First-principles data

Calculations on the tetragonal Ni$_{4}$Zn$_{3}$Ge(100) surface (No. 139) (5.7 Å thick film) with HSE06 hybrid DFT (remark: doubtful: it includes the strain energy of another functional's geometry) yield a surface energy of 1.42 J/m².
Calculations on the trigonal LiRhSe$_{2}$(10-10) surface (No. 164) (6.5 Å thick film) with PET-MAD-S 1.6 (machine-learned potential) yield a surface energy of 0.74 J/m².
With DFT-LDA, we obtain for the tetragonal V$_{5}$WRu$_{4}$(101) surface (No. 123) (11.7 Å thick film) (remark: doubtful: it includes the strain energy of another functional's geometry) a surface energy of 3.53 J/m².
Calculations on the (110) surface of Hf5Mn4Fe (P4/mmm) (8.8 Å film) with r2SCAN meta-GGA yield a surface energy of 1.68 J/m².
With PET-MAD-S 1.6 (machine-learned potential), we obtain for the monoclinic Ag$_{2}$Sn$_{3}$Se$_{8}$(100) surface (No. 12) (12.5 Å thick film) a surface energy of -0.04 J/m².
Calculations on the hexagonal ordered CaCuAs$_{0.5}$Sb$_{0.5}$(11-20) surface (No. 187) (4.3 Å thick film) with HSE06 hybrid DFT (remark: doubtful: it includes the strain energy of another functional's geometry) yield a surface energy of 0.84 J/m².
Calculations on the orthorhombic HfZrCu$_{3}$(010) surface (No. 63) (12.6 Å thick film) with r2SCAN+SOC yield a surface energy of 1.86 J/m².
Calculations on the rhombohedral TaTiSi$_{2}$(11-20) surface (No. 166) (7.1 Å thick film) with BLYP (remark: doubtful: it includes the strain energy of another functional's geometry) yield a surface energy of 1.38 J/m².